Zr3Ni2Zn3 (space group P-62m) / DFT-r2SCAN / ε$_2$^inter(3 eV): 13 / ε$_2$^inter(5 eV): 7.1
Pt9In2Sb (space group P4/mmm) / DFT-r2SCAN / ε$_2$^inter(3 eV): 19 / ε$_2$^inter(5 eV): 7.0
Ge$_4$PdRh$_3$ (space group Pm) / DFT-r2SCAN / ε$_2$^inter(0.5 eV): 15 / ε$_2$^inter(0.75 eV): 14 / ε$_2$^inter(1 eV): 14 / ε$_2$^inter(1.25 eV): 15 / ε$_2$^inter(1.5 eV): 19 / ε$_2$^inter(2 eV): 21
IrPd$_2$Pt$_9$ (space group P4/mmm) / DFT-r2SCAN / ε$_2$^inter(3 eV): 11 / ε$_2$^inter(5 eV): 4.5
MgPt$_9$Ta$_2$ (space group P4/mmm) / DFT-r2SCAN / ε$_2$^inter(0.5 eV): 10 / ε$_2$^inter(0.75 eV): 18 / ε$_2$^inter(1 eV): 32 / ε$_2$^inter(1.25 eV): 38 / ε$_2$^inter(1.5 eV): 34 / ε$_2$^inter(2 eV): 34
CNZr$_6$ (space group P-31c) / DFT-r2SCAN / ε$_2$^inter(0.5 eV): 59 / ε$_2$^inter(0.75 eV): 45 / ε$_2$^inter(1 eV): 30 / ε$_2$^inter(1.25 eV): 25 / ε$_2$^inter(1.5 eV): 21 / ε$_2$^inter(2 eV): 21
CeNi$_9$Si$_2$ (space group I4$_1$/amd) / DFT-r2SCAN / ε$_2$^inter(0.5 eV): 77 / ε$_2$^inter(0.75 eV): 80 / ε$_2$^inter(1 eV): 66 / ε$_2$^inter(1.25 eV): 53 / ε$_2$^inter(1.5 eV): 42 / ε$_2$^inter(2 eV): 25
AuZn (space group P2/m) / DFT-r2SCAN / ε$_2$^inter(3 eV): 10 / ε$_2$^inter(5 eV): 3.5